Within DFT (PBEsol), GaAlO3 (space group Cmcm, #63) is found to have an energy of formation of -2.2 eV/atom.
Within hybrid DFT (HSE06), HfCr6P4 (space group P-6m2, #187) is found to have an energy of formation of 0.0 eV/atom.
MgAlInSnO6 (space group R3) was studied in DFT (PBEsol), where its energy of formation equals -2.3 eV/atom.
Zr2I5F (space group Amm2, #38) was studied in r2SCAN+D3(BJ), where its energy of formation equals -1.7 eV/atom.
Within hybrid DFT (HSE06), NaAc2FeSe6 (space group Fm-3m, #225) (remark: doubtful: it includes the strain energy of another functional's geometry) is found to have an energy of formation of -1.1 eV/atom.
Co2Cu3 (space group R-3m, #166) was studied in r2SCAN+rVV10, where its energy of formation equals 0.0 eV/atom.
C2H4FNO (space group P-1, #2) was studied in DFT (r2SCAN) (remark: doubtful: it includes the strain energy of another functional's geometry), where its energy of formation equals -0.7 eV/atom.
Within OFR2, MgZrCo2 (space group Fm-3m, #225) (remark: doubtful: it includes the strain energy of another functional's geometry) is found to have an energy of formation of -0.2 eV/atom.
Ca2Pd2Zn (space group Immm, #71) was studied in rMS-RPBEl (remark: doubtful: it includes the strain energy of another functional's geometry), where its energy of formation equals -0.6 eV/atom.
RuCu5 (space group P4/mmm, #123) was studied in RPA@r2SCAN, where its energy of formation equals 0.1 eV/atom.
LaHfP2 (space group R-3m) was studied in r2SCAN-L, where its energy of formation equals -1.5 eV/atom.
Hg4Mg2SeTe5 (space group Cm, #8) was studied in DFT (r2SCAN), where its energy of formation equals -0.5 eV/atom.
Within PET-OMat-S (machine-learned potential), NaLaIn2I6 (space group R3) is found to have an energy of formation of -1.2 eV/atom.
Within SevenNet-0 (machine-learned potential), molybdenum monoarsenide (space group Cmcm, #63) is found to have an energy of formation of -0.3 eV/atom.
Within DFT (LDA), Mg5PbSSe5 (space group R3) (remark: doubtful: it includes the strain energy of another functional's geometry) is found to have an energy of formation of -1.1 eV/atom.
Zr8Ir5RhPd2 (space group Cm, #8) was studied in DFT (PBEsol), where its energy of formation equals -0.8 eV/atom.
Within DFT (LDA), KSc2NbO6 (space group R3, #146) is found to have an energy of formation of -3.3 eV/atom.
Within DFT (PBEsol), TiCoAl2 (space group P4/mmm, #123) is found to have an energy of formation of -0.5 eV/atom.
Within PET-OMAD-S+D3(BJ) (machine-learned potential), tungsten sulfide selenide (space group C2/m, #12) (C2/m configuration, 65% heteroatomic pairs) is found to have an energy of formation of -0.8 eV/atom.
Sc4PAsBi2 (space group P2/m, #10) was studied in OFR2, where its energy of formation equals -1.1 eV/atom.
Within hybrid DFT (HSE06), CdCo3O4 (space group R-3m) (remark: doubtful: it includes the strain energy of another functional's geometry) is found to have an energy of formation of -1.3 eV/atom.
MgAu4P2 (space group P42/mnm) was studied in MACE-MPA-0 (machine-learned potential), where its energy of formation equals 0.0 eV/atom.
Within DFT (r2SCAN), TiVO4 (space group Pmn21, #31) is found to have an energy of formation of -2.9 eV/atom.
Within r2SCAN+rVV10, La3Pt2O7 (space group I4/mmm, #139) is found to have an energy of formation of -2.2 eV/atom.
Measurements on Na6Si2O7 (phase not stated) find a formation enthalpy of -3583 kJ/mol (298 K). Within r2SCAN+rVV10, Na6Si2O7 (space group C2/m) (remark: doubtful: it includes the strain energy of another functional's geometry) is found to have an energy of formation of -2.3 eV/atom.
Li2Ni2TeO6 (space group C2/m, #12) was studied in DFT (PBEsol) (remark: not the ground state), where its energy of formation equals -1.3 eV/atom.
HfTa2SiC4 (space group P3m1) was studied in PET-OMAD-S (machine-learned potential), where its energy of formation equals 0.0 eV/atom.
SnSi3CGe3 (space group P3m1, #156) was studied in SCAN+rVV10, where its energy of formation equals 0.2 eV/atom.
Within MACE-MPA-0 (machine-learned potential), Rb2Li2ZrS4 (space group P1, #1) is found to have an energy of formation of -1.3 eV/atom.
C6H8Tl2O4 (space group P-1) was studied in HSE06+D3(BJ) (remark: doubtful: it includes the strain energy of another functional's geometry), where its energy of formation equals -0.3 eV/atom.
H2Zn2O3 (space group P-3m1, #164) was studied in RPA@r2SCAN (remark: doubtful: it includes the strain energy of another functional's geometry), where its energy of formation equals -1.4 eV/atom.
Ba2PbScTi2O9 (space group P-3m1, #164) was studied in hybrid DFT (HSE06), where its energy of formation equals -2.8 eV/atom.